Simulation summary

interstitial O in amorphous InGaZnO4 (cooled at 270 K/ps) (at a site where it rests at charge 0 as a peroxide ion, with O bonded to Zn at 2.02 Å, Ga at 2.06 Å, and O bonded to Ga at 1.98 Å, Zn at 2.03 Å, Fermi level at the conduction band minimum, against ½O2) was studied in DD-PBE0 (remark: a learned potential made the glass; not checked against measurements, and a related check on crystals missed; a single hole may be bound too weakly; one site in one model; includes a lasting rearrangement of the glass), where its defect formation energy, q = -1 equals -0.97 eV.
a subsurface N interstitial in NiSi(111) (Ni/Si termination) (axes b < a < c, the most weakly bound atom of an adsorbed layer of 10.4 N atoms/nm² (8 per cell), with the others left on the surface, most stable site 2.15 to 4.3 Å deep) was studied in BEEF-vdW on rescaled rev-vdW-DF2 geometries (remark: the same calculation in rev-vdW-DF2 missed its lab check on pure metals), where its relative energy vs. surface N equals 1.60 eV.
Within CCSD(T)//ωB97X-D3(BJ), the gas-phase dissociative ionization e⁻ + TiF(NH3) → Ti(NH3) + F⁺ + 2 e⁻ (remark: not checked against measurements; a ground state's spin is unsure) is found to have a thermochemical onset at 0 K of 23.34 eV.
One H2O molecule in amorphous Al2SiO5 (at one cell's lowest site, centred 2.09 Å from the nearest atom of the undisturbed glass, closest contact H to O 1.47 Å, at rest) was studied in r2SCAN+rVV10 (remark: a learned potential made the glass; bonds of the glass change; for the intact gas, which may also react with the glass), where its 7th highest harmonic normal-mode frequency of the gas species with the glass network fixed equals 560 1/cm, its 8th highest harmonic normal-mode frequency of the gas species with the glass network fixed equals 390 1/cm and its 9th highest harmonic normal-mode frequency of the gas species with the glass network fixed equals 220 1/cm.
substitutional F at the O site in a-InGaZnO with In:Ga:Zn = 1:2:1 (mean over sites) was studied in DD-PBE0 (remark: a learned potential made the glass; not checked against measurements; some of its traps are shallow in r2SCAN, and may ionise in a larger cell), where its (+/-) CTL below the CBM equals -0.11 eV.
Within B2GP-PLYP-D3(BJ)//ωB97X-D3(BJ), CrOF₂⁺ formation from gas-phase CrOF₃ (e⁻ + CrOF₃ → CrOF₂⁺ + F + 2e⁻) (remark: not checked against measurements; the double hybrid and the other functionals disagree; spin-contaminated) is found to have a thermochemical onset at 0 K of 13.23 eV.
Within r2SCAN ΔSCF, a Ga atom (with a share of the trapped electrons; neighbours O at 1.87, 1.90 and 1.92 Å; nearest metal Ga at 2.47 Å; 3.35 Å from the defect) at interstitial H (charge -1; as a hydroxyl; nearest metals Ga at 2.4 Å, Ga at 2.4 Å, Zn at 2.9 Å, Ga at 2.9 Å and Ga at 3.3 Å) in amorphous Ga-Zn oxide (Ga:Zn = 5:1) (remark: not checked against measurements; a learned potential made the glass; metals trap two of the electrons, and in HSE06 such forms are almost never as stable as charge +1; without the cell's charged background, about 0.2 eV higher per unit of positive charge) is found to have an EB(Ga 2p) − ⟨EB(Ga 2p, defect-free film)⟩ of -0.51 eV.
A surface Hf atom (bonded to 6 O, and to O of the adsorbate; 1.2 Å below the adsorbate-free surface's top heavy atom) beside intact adsorbed acetic acid on bare m-HfO₂(001) surface (coverage 0.95 per nm²) was studied in r2SCAN on r2SCAN+rVV10 geometries (remark: the surface is metastable, as it has a lower form; at best metastable, as a reacted form is lower; a bond of the surface opens), where its ground-state Bader charge of Hf equals 2.64 e and its Bader charge on core-ionised Hf, counting the hole's positive charge equals 2.79 e.
Within optB88-vdW//rev-vdW-DF2, the decomposition CH₃CH₂CH₂* → CH₃CH₂CH* + H* over Si-terminated PtSi(011), indexed with b < a < c (remark: the same calculation in rev-vdW-DF2 missed its lab check; the barrier may be too low, as DFT didn't follow the whole path) is found to have a forward activation barrier from the adsorbed reactant of 1.78 eV.
Within LDA, polar orthorhombic HfO₂ (space group 29) with cation-site Mg at 6.25% and compensating O vacancies on 3.12% of the O sublattice ((001) film at 0% biaxial strain, one quasi-random Hf30Mg2O62 cell, single domain, axis 1 the long one and 3 along the polarization as counted from fluorite) (remark: not checked against measurements) is found to have a 33 component of the piezoelectric stress tensor e of -0.90 C/m2, a 31 component of the piezoelectric stress tensor e of -0.48 C/m2, a 32 component of the piezoelectric stress tensor e of -1.02 C/m2, a 15 component of the piezoelectric stress tensor e of 0.08 C/m2 and a 24 component of the piezoelectric stress tensor e of 0.75 C/m2.
Within r2SCAN+rVV10, SiH3(NEt2) adsorbed on bare cubic TaN(100), distorted (coverage 0.65 per nm², intact) (remark: the thin slab distorts; the surface is metastable, as it has a lower form; at best metastable, as a reacted form is lower in r2SCAN+rVV10) is found to have a net Bader charge of the adsorbate of 0.18 e and a work function change upon adsorption of -0.35 eV.
interstitial C at the asymmetric 48.9° Σ51 (1 4̄ 0)/(1̄0 2̄ 7) grain boundary in bcc Mo (site ranked 64 of 123 from the most stable by a learned potential, 0.81 solute atoms per nm²) was studied in LAK + Landauer transport (remark: the same calculation in r2SCAN missed its lab check on pure metals' clean boundaries), where its segregation-induced change in GB specific resistance equals 0.056 fΩ m², its specific resistance equals 1.12 fΩ m², its average probability that an electron coming from the (1 4̄ 0) grain is reflected equals 57.7 %, its average probability that an electron coming from the (1̄0 2̄ 7) grain is reflected equals 55.7 % and its areal Landauer conductance equals 0.5055 ×10¹⁵ S/m².
Within transition-state theory with Eckart tunneling on PW6B95-D3(BJ)//ωB97X-D3(BJ), the gas-phase ligand exchange SiH(CH3)3 + Si2H6 → SiH2(CH3)2 + CH3SiH2SiH3 (remark: not checked against measurements) is found to have a common logarithm of the high-pressure limiting rate coefficient in cm³ molecule⁻¹ s⁻¹ at 100 °C of -53.9, a common logarithm of the high-pressure limiting rate coefficient in cm³ molecule⁻¹ s⁻¹ at 200 °C of -45.7, a common logarithm of the high-pressure limiting rate coefficient in cm³ molecule⁻¹ s⁻¹ at 300 °C of -40.3 and a common logarithm of the high-pressure limiting rate coefficient in cm³ molecule⁻¹ s⁻¹ at 400 °C of -36.5.
the gas-phase reaction GaH2(OMe) → GaH3 + HCHO was studied in r2SCAN-D4//PBE0-D3(BJ) (remark: not checked against measurements; the saddle lies below the separated products), where its ΔH‡_298K for a single step equals 133.0 kJ mol⁻¹.
Ba incorporated on the Al sublattice in wurtzite aluminium nitride (space group P6₃mc, hexagonal) (charge -1, no free-carrier scattering, 1e20 defects/cm³) was studied in HSE06 (partly with r2SCAN force constants) + T-matrix and Boltzmann transport (remark: the same calculation in r2SCAN missed its lab check on dopants that give free carriers; the defect's scattering is probably a little low; from a small supercell, whose images affect the defect strongly), where its in-plane (⊥ c) lattice thermal conductivity at 300 K equals 97.7 W m⁻¹ K⁻¹ and its phonon thermal conductivity parallel to the c-axis at T = 300 K equals 104 W m⁻¹ K⁻¹.
Within r2SCAN + Boltzmann transport with a constant mean free path, tungsten hemiboride (space group I4/mcm, tetragonal) (r2SCAN structure) (remark: not checked against measurements; the lattice has imaginary phonons at 295 K in one or more functionals) is found to have a transverse orbital magnetoresistance Δρ/ρ at Bλ = 100 T nm (averaged over three axes) of 1.9 %, a transverse orbital magnetoresistance Δρ/ρ at Bλ = 1000 T nm (averaged over three axes) of 39 %, a three-axis-averaged longitudinal orbital magnetoresistance at Bλ = 100 T·nm of 0.68 % and a three-axis-averaged longitudinal orbital magnetoresistance at Bλ = 1000 T·nm of 13 %.
Within ωB97M-V without VV10//ωB97X-D3(BJ), gaseous Co(CO)2(NO)(N2) (name: dicarbonyl(dinitrogen)(nitrosyl)cobalt) (remark: not checked against measurements; spin-contaminated) is found to have an orientationally averaged static electronic polarizability of 13.6 Å^3.
A Si atom (in SiH3; bonded to 3 H, and to Si of the surface) of reacted Si2H6 (split into SiH3 (on Si) and H4OSi (with OH from the slab, with no bond to the surface)) on dimerized Si(100) (2×1) fully covered by OH/H pairs, one per dimer, with the OH groups in line along one side of the row (coverage 0.85 per nm²) was studied in PBEsol ΔSCF on r2SCAN+rVV10 geometries (remark: its lab check passed, but had no case like this; other products may be lower), where its binding energy Eb of the silicon 2p3/2 level with respect to the vacuum level of the surface without adsorbates (calibrated to one measured line) equals 104.58 eV and its Si 2p3/2 CLS relative to the substrate component equals 0.87 eV.
Within DD-PBE0 on HSE06 geometries, a Ti vacancy in tetragonal strontium titanium trioxide (space group I4/mcm, tetragonal) (charge -1, spin 1/2, about C1 symmetry, nucleus: Sr with 12 O at 2.49 to 2.90 Å, 2.49 Å from the atom with the most spin) (remark: this charge is never the stable one; the state is in doubt; some of the distortion may be the host's own) is found to have a ⁸⁷Sr quadrupolar coupling constant CQ of 23.2 MHz and a net unpaired spin inside the atomic Voronoi polyhedron of 0.000 electrons.
a stack of α-In2Se3-type In2S3 (fourfold side down), α-In2Se3-type In2S3 (fourfold side down) and α-In2Se3-type In2S3 (fourfold side up) (bottom to top) in AbBcA BaAcB AcBbA stacking (sites lettered from the bottom, anions in capitals) was studied in r2SCAN+rVV10 (remark: not checked against measurements; rough, as the gap is nearly or fully closed), where its interlayer distance between the facing atomic planes of layers 1 and 2 from the bottom equals 3.009 angstrom and its interlayer distance between the facing atomic planes of layers 2 and 3 from the bottom equals 2.954 angstrom.
interstitial molecular O₂ in amorphous gallium zinc oxide (Ga:Zn = 1:1) (at a site beside a void where it rests at charge 0 as a triplet O2 molecule, with O bonded to no metal, and O bonded to Zn at 2.39 Å) was studied in HSE06 (remark: a learned potential made the glass; not checked against measurements, and a related check on crystals missed; one site in one model), where its (0/2-) CTL below the CBM equals 0.85 eV, its (0/-) CTL below the CBM equals 1.19 eV and its (-/2-) CTL below the CBM equals 0.51 eV.
Zn on Co's site at the prismatic ⟨a⟩ edge dislocation in Co (space group P63/mmc) (Burgers vector 1/3⟨11-20⟩, line along [0001], glide plane (1-100), one defect per 8.2 Å of line) was studied in RPBE (remark: the same calculation in r2SCAN missed its lab check in other metals), where its defect–dislocation interaction energy, with attraction counted as positive equals 0.51 eV.
The reaction O-Si(OEt)3* + H → O-Si(OEt)2(OCHMe)* + H2 (hydrogen abstraction by a radical; following O-H* + Si(OEt)4 → O-Si(OEt)3* + EtOH; the grafted Si is bonded to one O of the surface) on α-cristobalite SiO₂(101) with a single-silanol density of 4.9 nm⁻² (1.63 nm² cell) was studied in HSE06-D3(BJ)//r2SCAN+rVV10 with a ωB97M-V cluster correction (remark: not checked against measurements), where its activation energy Ea measured from the adsorbed state equals 0.28 eV, its TS energy relative to isolated reactants equals 0.37 eV, its reverse activation energy relative to the adsorbed products equals 0.61 eV and its maximum rise in energy from any state to a later one on the full reaction and desorption profile equals 0.37 eV.
An H atom (neighbours Zn at 1.72 Å (which has 4 O), In at 1.86 Å (4 O); nearest O at 2.73 and 2.84 Å) at an O vacancy holding two H (charge +2; as one H on metal and a hydroxyl; the missing O was bonded to 2 In and 2 Zn; nearest metals In at 2.0 Å, Zn at 2.1 Å, In at 2.7 Å, Zn at 3.3 Å and Zn at 3.4 Å) in amorphous In-Zn mixed oxide with a molar In-to-Zn ratio of 2:1 was studied in LAK on r2SCAN geometries (remark: such values missed their lab check, which had only other elements; a learned potential made the glass), where its C_Q (e²qQ/h) of ²H equals 0.069 MHz and its ηQ equals 0.14.
the gas-phase dissociative ionization e⁻ + SiCpF2 → SiCpF⁺ + F + 2 e⁻ was studied in ωB97M-V//ωB97X-D3(BJ) (remark: not checked against measurements), where its thermochemical onset at 0 K equals 12.43 eV.
An H atom (of a hydroxyl; nearest O at 1.008 and 1.67 Å; its O has In at 2.19 Å (which has 5 O), In at 2.24 Å (6 O), In at 2.32 Å (3 O)) at interstitial H (charge -1; as a hydroxyl; nearest metals In at 2.4 Å, In at 2.6 Å, In at 2.6 Å, In at 2.9 Å and In at 3.0 Å) in amorphous In-Zn mixed oxide with a molar In-to-Zn ratio of 5:1 was studied in r2SCAN (remark: such values missed their lab check, which had only other elements; a learned potential made the glass; it may ionize in a larger cell; metals trap two of the electrons, and in HSE06 such forms are almost never as stable as charge +1; includes a lasting rearrangement of the glass), where its C_Q (e²qQ/h) of ²H equals 0.177 MHz and its ηQ equals 0.12.
*WO₂ → *WO + *O on t-WSi₂(112) (tetragonal phase, Si-terminated) was studied in harmonic transition-state theory on RPBE//rev-vdW-DF2, where its base-10 logarithm of the reactive sticking coefficient at 300 °C equals 0.0.
gaseous ZnCl(OMe) (name: chloro(methoxo)zinc) was studied in binary-encounter-Bethe (BEB) theory on Hartree-Fock orbitals with an ωB97M-V threshold (remark: not checked against measurements), where its electron-impact total ionization cross section (TICS) at 12 eV equals 0.179 Å², its electron-impact total ionization cross section (TICS) at 15 eV equals 1.17 Å², its electron-impact total ionization cross section (TICS) at 20 eV equals 3.25 Å², its electron-impact total ionization cross section (TICS) at 30 eV equals 6.31 Å², its electron-impact total ionization cross section (TICS) at 50 eV equals 9.12 Å² and its electron-impact total ionization cross section (TICS) at 70 eV equals 9.90 Å².
Ni at the coincidence interface between Ru(0001) and β-Si₃N₄(0001) (one solute atom per 1.58 nm², matched at 25:3 surface cells, rotated by 30°, Si3N4 strained by 2.6% and 2.6%) was studied in r2SCAN (remark: not checked against measurements; an idealized interface, with no sites tried inside the Si3N4; includes a transfer of charge that parted faces wouldn't have), where its free-surface segregation energy of a substitutional solute in bulk ruthenium, segregated to the Si₃N₄ fracture surface (negative if bound) equals -0.03 eV.
Within HSE06//r2SCAN+rVV10, O/diamond(100), coverage 4.0 O nm⁻², adsorbed on the clean 2×1 reconstruction with symmetric dimers (1.01 nm² cell) (remark: a rebuilt layer, which a real surface needn't reach; r2SCAN+rVV10 missed its lab check on level shifts; r2SCAN+rVV10's magnetism here may be an artefact) is found to have a change in the vacuum level from the unmodified surface, with potentials aligned deep in the slab of 1.06 eV.
Within harmonic transition-state theory on RPBE//rev-vdW-DF2, scission of CH₃* into CH₂* and H* on the (100) face of the δ phase of Ni₂Si terminated by Ni (axes b < a < c) (remark: the saddle has no imaginary mode on a rigid slab) is found to have a decadic logarithm of the forward rate coefficient in s⁻¹ at 200 °C of 6.0, a decadic logarithm of the forward rate coefficient in s⁻¹ at 300 °C of 7.2, a decadic logarithm of the forward rate coefficient in s⁻¹ at 400 °C of 8.1 and a log10 of the reverse rate coefficient in s⁻¹ per surface site at 300 °C, for unit coverages of the reacting species of 10.4.
Within r2SCAN, vacancy-mediated Pd diffusion in nickel monoaluminide (space group Pm3̄m, cubic) (on Ni's site, paired with a vacancy of Ni) is found to have a transition-state palladium magnetic moment of 0.0 μB, a defect relaxation volume in the saddle-point configuration of 8.7 Å^3, a shortest Pd–Al separation in the transition-state geometry of 2.52 angstrom and a shortest Pd–Ni separation in the transition-state geometry of 2.79 angstrom.